amorphous In-Ga-Zn oxide (In:Ga:Zn = 4:1:1), O atom (bonded to 2 In, 1 Ga and 1 Zn; 3.74 Å from the defect) at interstitial H (charge -1; as H on metal; nearest metals In at 1.9 Å, Zn at 2.0 Å, In at 2.0 Å, Ga at 3.2 Å and In at 3.5 Å) / LAK on r2SCAN geometries (remark: such values missed their lab check; a learned potential made the glass; usually not the lowest form at this charge) / oxygen-17 quadrupolar coupling C_Q 2.39 MHz
a-InGaZnO₄ obtained at a quenching rate of 3 K ps⁻¹, O atom (bonded to 2 In, 1 Ga and 1 Zn; 3.84 Å from the defect) at an O vacancy (charge +2; the missing O was bonded to 2 In and 2 Ga; nearest metals Ga at 2.0 Å, Ga at 2.3 Å, In at 2.5 Å, In at 2.5 Å and Ga at 3.0 Å) / LAK on r2SCAN geometries (remark: such values missed their lab check; a learned potential made the glass) / oxygen-17 quadrupolar coupling C_Q 2.15 MHz
amorphous In-Ga-Zn oxide (In:Ga:Zn = 1:1:2), O atom (bonded to 1 In and 3 Zn at 1.92 to 2.29 Å) (the higher in coupling of 2 such), defect-free, quenched sample 6 / HSE06 on r2SCAN geometries (remark: such values missed their lab check; a learned potential made the glass) / oxygen-17 quadrupolar coupling C_Q 3.41 MHz
amorphous In-Ga-Zn oxide (In:Ga:Zn = 2:1:1), O atom (bonded to 1 In and 3 Zn at 1.99 to 2.22 Å), defect-free, quenched sample 6 / HSE06 on r2SCAN geometries (remark: such values missed their lab check; a learned potential made the glass) / oxygen-17 quadrupolar coupling C_Q -1.90 MHz
non-crystalline In–Ga–Zn oxide with [In]:[Ga]:[Zn] = 1:3:2, O atom (bonded to 1 Ga and 2 Zn; 3.28 Å from the defect) at interstitial H (charge -1; as H on metal; nearest metals Zn at 1.7 Å, Zn at 1.7 Å, Ga at 2.8 Å, Ga at 3.0 Å and Ga at 3.4 Å) / HSE06 on r2SCAN geometries (remark: such values missed their lab check; a learned potential made the glass; usually not the lowest form at this charge) / oxygen-17 quadrupolar coupling C_Q 5.47 MHz
non-crystalline In–Ga–Zn oxide with [In]:[Ga]:[Zn] = 3:1:2, O atom (bonded to 3 In; 1.72 Å from the defect) at interstitial H (charge +1; as a hydroxyl; nearest metals In at 2.4 Å, In at 2.6 Å, In at 2.8 Å, In at 2.9 Å and In at 3.4 Å) / HSE06 on r2SCAN geometries (remark: such values missed their lab check; a learned potential made the glass) / oxygen-17 quadrupolar coupling C_Q 3.99 MHz
non-crystalline In–Ga–Zn oxide with [In]:[Ga]:[Zn] = 5:1:6, O atom (bonded to 2 In, 1 Ga and 1 Zn at 1.92 to 2.25 Å), quenched sample no. 2, free of defects / LAK on r2SCAN geometries (remark: such values missed their lab check; a learned potential made the glass; the sign means little, as η is near 1) / oxygen-17 quadrupolar coupling C_Q -2.72 MHz
non-crystalline In–Ga–Zn oxide with [In]:[Ga]:[Zn] = 2:1:2, O atom (bonded to 1 In, 1 Ga and 1 Zn; 3.59 Å from the defect) at interstitial H (charge +1; as a hydroxyl; nearest metals In at 2.5 Å, In at 2.7 Å, In at 2.8 Å, Zn at 2.8 Å and In at 2.9 Å) / HSE06 on r2SCAN geometries (remark: such values missed their lab check; a learned potential made the glass; includes a lasting rearrangement of the glass) / oxygen-17 quadrupolar coupling C_Q 4.99 MHz